Computed values

formula; space group; system; functional; result
β-tridymite SiO2; P63/mmc; +2.25% shear strain between [11-20] and [0001]; PBEsol+D3; "strain energy 1.160 meV atom⁻¹; shear stress σs 0.957 GPa"
trigonal PbMgZnSe3; P3m1; in the PbCdZnSe3 lattice; TASK; calculated bandgap energy 2.36 eV
hexagonal TaW4MoN6; P-6m2; -; r²SCAN; V/N 10.3 Å³/atom
monoclinic FeAg2CuO4; P2/m; sheared by +6.75% between the [010] and [001] axes; r²SCAN-L; net spin moment 0.24 μ_B/atom